DFT results

ordered Sn$_{0.5}$Ge$_{0.5}$ in #12, (100) surface, 16.1 Å thick
functional: PW91
remark: doubtful: it includes the strain energy of another functional's geometry
surface energy per unit area: 0.36 J/m²

ordered ZnS$_{0.5}$Se$_{0.5}$ in #160, (11-20) surface, 4.0 Å thick
functional: PBE
CBM depth below vacuum: 3.37 eV

CaCuP in P63/mmc
functional: PET-MAD-S 1.6 (machine-learned potential)
heat of formation: -1.00 eV per atom

L12 Ir$_{3}$Hf, Mn substitutional on Hf (MnHf), substituted fraction x = 1/8
functional: r2SCAN
cell length a: 3.924 Å
mean dopant–neighbour distance over the 12 closest atoms: 2.691 Å
ΔV/V (per-atom volumes): -1.376 %

NbMoW$_{2}$S$_{8}$ in #187, Sb substitutional on W (SbW), substituted fraction x = 1/6
functional: GFN1-xTB (tight binding)
remark: doubtful: it relaxed to a cell whose proportions differ from the given one's by over 8%
electronic density of states near the Fermi level (within about 0.4 eV): 0.336 states/eV per atom

NaLaTi$_{2}$O$_{6}$ (sodium lanthanum titanate) in #121, (100) surface, 10.9 Å thick
functional: PBE
CBM depth below vacuum: 3.82 eV

hexagonal close-packed rhodium, (11-20) surface, 6.8 Å thick
functional: PBEsol
E$_{vac}$ − E$_{F}$: 4.68 eV
measured: Rh (fcc, Fm-3m): work function = 4.98 eV (298 K)

Pb$_{6}$SSe$_{5}$ in #12
functional: PET-OMat-S (machine-learned potential)
heat of formation: -0.56 eV per atom

Sn$_{3}$Au$_{3}$PdIn in #6
functional: LDA
electronic density of states near the Fermi level (within about 0.4 eV): 0.379 states/eV per atom

Pb6S5Se in C2/m, (100) surface, 12.6 Å film
functional: PBE
CBM depth below vacuum: 3.38 eV

Pb$_{3}$S$_{2}$Se in #2, neutral antisite Se on the Pb sublattice (SePb) (next to 5 S and 1 Se), 36-atom simulation cell, with respect to the elemental phases
functional: PBEsol
ΔE$_{f}$: 2.50 eV

VAgCs$_{2}$O$_{4}$ in #36
functional: PBEsol
remark: doubtful
reciprocal of the direction-averaged inverse hole effective mass: 4.307 m_0